[r²SCAN+U and HSE06] NiGeO₃ (No. 148): static dielectric constant ε_0 = 10
[r²SCAN+U and HSE06] Pr2NiO4 (I4/mmm): static dielectric constant ε_0 = 38
[r²SCAN and r²SCAN+rVV10] BaSr₂CaSe₄ (No. 10): static dielectric constant ε_0 = 12
[r²SCAN+U and HSE06] MnIn₂TeO₈ (No. 65): static dielectric constant ε_0 = 15